| Compound | Symmetry | Case | Method | Remark | Result |
|---|---|---|---|---|---|
| O vacancy near the SiO2/polar-GaN interfaces | - | 1.2 Å into amorphous SiO2 from interface 1 (Ga face, (0001), of GaN), site bonded to 1 Ga + 1 Si | HSE06 hybrid DFT | one site in one model | M_tot (spin) for charge state 0 0.00 μB; min. Si-Ga distance across vacancy (charge state 0) 2.62 Å |
| 2H-tungsten disulfide | P63/mmc, No. 194 | tungsten-site gallium | HSE06 hybrid DFT | a lower state may be missing; not checked against measurements | highest stable charge state 0.00 e |
| hydroxylated α-Al2O3(0001) (15.3 bridging OH/nm²) | - | Al atom (bonded to C and 2 Cl, and to O of the surface) of intact adsorbed AlMeCl2, areal coverage of 0.73 per square nanometer | r2SCAN ΔSCF on r2SCAN+rVV10 geometries | not checked against measurements | core-level Al 2p3/2 binding-energy shift (relative to Al bonded to C and 2 Cl in gaseous AlMeCl2) -2.85 eV; initial-state part of the Al 2p3/2 shift (relative to Al bonded to C and 2 Cl in gaseous AlMeCl2) -1.83 eV; final-state (screening) part of the Al 2p3/2 shift (relative to Al bonded to C and 2 Cl in gaseous AlMeCl2) -1.02 eV |
| the aqueous cleavage of the Si-N bond of Si(NH2)2(OH)-N(SiH3)2 (a cluster model of silicon nitride) by OH⁻ | - | 3 further explicit waters, etchant at 1 mol/L, associative path | PBE0-D3(BJ)/SMD//B3LYP-D4 | this method missed its lab check | complexation free energy at 25 °C (reactant complex minus separated reactants) -10.3 kJ mol⁻¹; ΔG_TS1 relative to the sum of the isolated reactants (Si–O bond making, T = 25 °C) 54.4 kJ mol⁻¹; free energy of the adduct intermediate relative to the isolated reactants at 25 °C 26.8 kJ mol⁻¹; ΔG‡(TS2) with respect to the separated reactants for Si–N bond scission at 25 °C 50.0 kJ mol⁻¹; product-complex free energy at 25 °C, referenced to the free reactants -23.7 kJ mol⁻¹ |
| one S atom on ML h-BN (freestanding, no defects) | - | - | r2SCAN+rVV10 | r2SCAN+rVV10 missed the one such barrier measured; bonds of the sheet break open | transition-state energy ETS for penetration (isolated-atom reference) 5.86 eV |
| Ru(0001) (clean surface) | - | reaction [C2H5S]* + Ru(EtCp)2 → EtCp* + [C2H5S]Ru(EtCp) (Ru(EtCp)2 = bis(ethylcyclopentadienyl)ruthenium) at a full inhibitor layer of diethyl disulfide (bound by Et2S2 → 2 C2H5S*; 2.5 per nm²), in-plane cell area 1.57 nm² | optB88-vdW//r2SCAN+rVV10 | not checked against measurements; from a constrained structure, not a true saddle | apparent barrier (transition state vs. separated reactants) 3.28 eV; activation barrier from the adsorbed state 4.01 eV |
| gas-phase ion-pair formation e⁻ + Te(iPr)Cl → Te(iPr)⁺ + Cl⁻ + e⁻ | - | - | ωB97M-V//ωB97X-D3(BJ) | not checked against measurements | 0 K thermochemical threshold energy 7.20 eV |
| amorphous HfO2 with 6.7 OH per nm² | - | reaction O-H* + HfCp2Cl2 → O-Hf(C5H5)Cl2* + CpH (HfCp2Cl2 = dichlorobis(cyclopentadienyl)hafnium) at a full inhibitor layer of butanethiol (bound by BuSH + OH* → C4H9S* + H2O; 3.3 per nm²), less one molecule per cell,, 1.19 nm² cell, gas at 10 Pa | transition-state theory on r2SCAN+rVV10 | not checked against measurements; from a constrained structure, not a true saddle; one patch of a glass that a learned potential made; with estimated vibrations | common logarithm of the net per-site reaction rate in s⁻¹ at 150 °C, competition from other reactions ignored -7.2; common logarithm of the net per-site reaction rate in s⁻¹ at 250 °C, competition from other reactions ignored -6.3; common logarithm of the net per-site reaction rate in s⁻¹ at 350 °C, competition from other reactions ignored -5.6 |